Calculated properties

formula, theory, remark, static dielectric constant
a-SiO₂-Al₂O₃-GeO₂ (molar ratio 68.9:13:18.1), r2SCAN, a learned potential made the glass, 4.891
a-SiO₂-Al₂O₃-Na₂O (molar ratio 51.9:25.2:23), r2SCAN, a learned potential made the glass, 6.305
a-Al₂O₃-Y₂O₃-SiO₂-B₂O₃ (molar ratio 31.4:19:34.7:14.9), r2SCAN, a learned potential made the glass, 8.442
a-HfO₂-SiO₂ (molar ratio 89:11), r2SCAN, a learned potential made the glass, 17.533
a-SiO₂-ZnO-CaO (molar ratio 66:23:11), r2SCAN, a learned potential made the glass, 6.272
a-Ge₄₁Se₂₇Te₁₉Sn₁₃, r2SCAN, a learned potential made the glass, 29.958
"a-HfO₂-ZrO₂ (46 mol% ZrO₂, balance HfO₂)", r2SCAN, a learned potential made the glass, 20.284
amorphous Ta62Ba15Zr13Ge10 oxide, r2SCAN, a learned potential made the glass, 17.502
amorphous Si40Sr40B20 oxide, r2SCAN, a learned potential made the glass, 7.734
a-Ge₃₂Se₃₁Te₂₁Sb₁₆, r2SCAN, a learned potential made the glass, 27.098
a-Al₀.₅₃B₀.₄₇O₁.₁₉N₀.₂₁, r2SCAN, a learned potential made the glass, 6.467
a-Si₀.₅₃Al₀.₄₇O₁.₀₉N₀.₄₅, r2SCAN, a learned potential made the glass, 7.339
amorphous Hf73Al19Ti8 oxide, r2SCAN, a learned potential made the glass, 17.653
a-SiO₂-Al₂O₃-CaO-B₂O₃ (molar ratio 44.3:16.5:29.1:10.1), r2SCAN, a learned potential made the glass, 6.776
a-B₂O₃-Al₂O₃-SiO₂ (molar ratio 29.2:24.6:46.2), r2SCAN, a learned potential made the glass, 4.409
a-S₃₉Se₃₁Ge₃₀, r2SCAN, a learned potential made the glass, 6.542
a-SiO₂-B₂O₃ (molar ratio 72.6:27.4), r2SCAN, a learned potential made the glass, 3.624
a-Si₀.₇₁Ba₀.₂₉O₀.₇₇N₀.₆₃, r2SCAN, a learned potential made the glass, 9.564
a-Si₀.₆₁Al₀.₃Zr₀.₀₉O₀.₇₂N₀.₇₅, r2SCAN, a learned potential made the glass, 8.843
a-Al₂O₃-B₂O₃-CaO (molar ratio 59.1:14.8:26.1), r2SCAN, a learned potential made the glass, 8.139
amorphous Hf51Y28Al21 oxynitride with 47% N, r2SCAN, a learned potential made the glass, 21.081
a-In₂O₃-Al₂O₃-SnO₂-SiO₂ (molar ratio 44.4:14.3:23.8:17.5), r2SCAN, a learned potential made the glass, 13.324
amorphous Hf80La20 oxide, r2SCAN, a learned potential made the glass, 21.201
a-Ge₁₀Se₉₀, r2SCAN, a learned potential made the glass, 7.798
a-HfO₂-Ta₂O₅-SiO₂ (molar ratio 73.7:11.7:14.5), r2SCAN, a learned potential made the glass, 15.944
a-ZnO-GeO₂-HfO₂-SnO₂ (molar ratio 49:22:17:12), r2SCAN, a learned potential made the glass, 14.523
amorphous Al49Zn40Si11 oxide, r2SCAN, a learned potential made the glass, 9.238
a-SiO₂-B₂O₃-ZnO (molar ratio 58.3:14.3:27.4), r2SCAN, a learned potential made the glass, 5.234
a-Al₂O₃-B₂O₃-CaO-SiO₂ (molar ratio 28.1:15.8:28.8:27.3), r2SCAN, a learned potential made the glass, 7.327
amorphous Si85Sr15 oxide, r2SCAN, a learned potential made the glass, 5.686
a-Si₀.₇₉Ca₀.₂₁O₁.₀₅N₀.₄₉, r2SCAN, a learned potential made the glass, 7.659
a-Se₆₂As₂₀In₁₈, r2SCAN, a learned potential made the glass, 18.445